Calculations on an O atom (bonded to 1 In, 2 Ga and 1 Zn; 3.86 Å from the defect) at interstitial H (charge -1; as a hydroxyl; nearest metals Ga at 2.4 Å, In at 2.5 Å, In at 2.6 Å, In at 2.8 Å and Ga at 3.0 Å) in InGaZnO$_{4}$ (amorphous, low density, 4.75 g/cm³) with r²SCAN (remark: not checked against measurements; a learned potential made the glass; it may ionize in a larger cell; metals trap two of the electrons, and in HSE06 such forms are almost never as stable as charge +1; without the cell's charged background, about 0.2 eV higher per unit of positive charge; with the core hole its sign may differ) yield an initial-state oxygen 1s core-electron binding energy minus its mean value in the film without defects of 0.25 eV and a defect-induced initial-state shift in the O 1s binding energy of the same atom of -0.30 eV.